Crystal & Symmetry & Case & Functional & Remark & Ionisation energy [eV] & experimental value \\
\hline
CdI2-type tin diselenide & - & two-dimensional structure, 3 layers & PBE+D3(BJ) & - & 5.91 & - \\
rhombohedral Sb$_2$SeTe$_2$ & R3m, rhombohedral & two-dimensional structure, 1 layer & LDA & doubtful & 5.20 & - \\
BAlN$_2$ & - & film, in (11$\bar{2}$0) orientation,, about 9 Å thick (on the ordered crystal's own axes), with In for the outermost Al & optB88-vdW & - & 4.35 & - \\
orthorhombic bismuth selenoiodide & Pnma, orthorhombic & (0 1 0) facet, 8.4 Å film & r²SCAN & - & 6.00 & BiSeI (Pnma): ionisation energy 6.3 eV (approximate; BiOI contamination observed on sample surface) \\